Calculated properties

HSE06 run on Ga2AlSb3 (space group Cmc21), (100) surface, 13.0 Å film finished: E_vac − E_VBM = 5.1 eV
PBEsol run on monoclinic SrSn₅Te₆ (space group C2/m) finished: theoretical direct band gap = 0.311 eV
r2SCAN run on tetragonal K₂TiWN₄ (space group I-4), neutral potassium-site vacancy (site 1 of 2), periodic cell with 40 atoms (remark: doubtful: the moment doesn't fit the electron count, so bands are partly filled on this k-mesh) finished: theoretical largest spacing between adjacent energy levels near the Fermi level = 2.209 eV, theoretical gap between the highest occupied and lowest unoccupied levels = 0.000 eV
SG4 run on monoclinic Cs₂InBr₃Cl₂ (space group Cm) finished: G_Hill = 2.54 GPa, E_VRH = 6.67 GPa, highest Gamma-point phonon wavenumber of the calculated cell = 300.8 cm^-1, ΔE_mix vs. I4mm Cs₂InCl₅ and I4mm Cs₂InBr₅ = 2.107 meV per atom, νH = 0.311, aggregate compressional wave velocity VP = 1.609 km s⁻¹
LDA run on Al7As4Sb3 (space group Cm), neutral Sb-on-As antisite (site 1 of 4), 28-atom cell, from the pure elements (remark: doubtful: it includes the strain energy of another functional's geometry) finished: energy of formation = 0.5 eV
PET-OMat-S (machine-learned potential) run on Cs2BaZnCdS4 (space group Cm) finished: cell volume per atom = 32 Å3/atom
r2SCAN+D3(BJ)-ATM run on rhombohedral ZnInPS (space group R3m), gallium at the zinc position, 1 in every 7 substituted finished: net spin magnetic moment per cell = 0.926 μB, largest on-site spin moment = 0.227 μB
PET-OMat-S (machine-learned potential) run on Pd2Ag5 (space group C2/c) finished: cell volume per atom = 17 Å3/atom
WC run on monoclinic Pb₃SSe₂ (space group P2₁/m), (010) slab, 6.4-Å-thick slab finished: theoretical direct band gap = 0.965 eV
PBEsol run on Sr2CuAsO (space group P21/m) (remark: doubtful) finished: static dielectric constant κ = 20
r2SCAN run on rhombohedral CaPdNi₂ (space group R-3m) finished: density of states within about 0.4 eV of the Fermi energy = 0.705 states/eV per atom, spin polarization near the Fermi level = -51.26 %, largest on-site spin moment = 0.553 μB
HSE06 run on Bi2O2Se (space group I4/mmm) finished: theoretical largest spacing between adjacent energy levels near the Fermi level = 1.109 eV, theoretical gap between the highest occupied and lowest unoccupied levels = 1.109 eV
TM run on rhombohedral CdZnIn₄O₈ (space group R3m), neutral hydrogen interstitial, 28-atom supercell, elemental reference states (remark: doubtful: it includes the strain energy of another functional's geometry) finished: energy of formation = 0.1 eV
r2SCAN run on KCuSe (space group P63/mmc), P substituting for Se, 1 in 8 finished: cell parameter a = 4.118 Å, c-axis lattice parameter = 9.789 Å, doped-site bond distance d_avg, averaged over the 3 nearest neighbours = 2.229 Å, per-atom volume change ΔV/V0 = -0.451 %
r2SCAN run on SrPt3P (space group Pm), neutral P vacancy, 30-atom cell finished: mean outward NN displacement Δr around the defect = -0.054 Å, maximum host-atom displacement Δr_max = 0.092 Å
r2SCAN run on gamma′-TiCo₃, palladium at the cobalt position, 1 in every 24 substituted (remark: doubtful) finished: density of states within about 0.4 eV of the Fermi energy = 0.706 states/eV per atom, spin polarization near the Fermi level = -88.96 %, net spin magnetic moment per cell = 21.13 μB, largest on-site spin moment = 1.430 μB
r2SCAN+rVV10 run on trirutile ZnTa₂O₆, iridium at the zinc position, 1 in every 4 substituted (remark: doubtful) finished: substitution energy E_sub = 4.2 eV
HSE06 run on tetragonal Cu₂CrS₄ (space group P-42m), 2D sheet, layer count 1 (remark: doubtful: the run may have ended in a false, metastable or unconverged electronic or spin state) finished: theoretical direct band gap = 1.661 eV
vdW-DF2 run on monoclinic Ti₂IrO₅ (space group C2/m) finished: density of states within about 0.4 eV of the Fermi energy = 0.480 states/eV per atom, spin polarization near the Fermi level = 57.60 %, largest on-site spin moment = 0.501 μB
r2SCAN+SOC run on cubic HfRhPdSn (space group F-43m), (110) slab, 9.2-Å-thick slab finished: work function Φ = 4.2 eV
HSE06 run on Zr4VCN4 (space group I4mm), (110) surface, 4.5 Å film (remark: doubtful: it includes the strain energy of another functional's geometry) finished: specific surface energy = 1.6 J/m^2
PBEsol run on rhombohedral SrNiH₆ (space group R-3m) finished: cell volume per atom = 9 Å3/atom
r2SCAN run on monoclinic Rb₃KAg₂P₂ (space group Pm), neutral potassium-on-rubidium antisite defect (site 1 of 3), 32-atom supercell, elemental reference states finished: energy of formation = 0.0 eV
PET-MAD-S 1.6 (machine-learned potential) run on orthorhombic ordered Mo₀.₅W₂.₅Al₄ (space group Cmmm) (remark: doubtful: the cell and its end members may not have kept one structure) finished: ΔE_mix vs. I4/mmm W₃Al₄ and I4/mmm Mo₃Al₄ = -10.97 meV per atom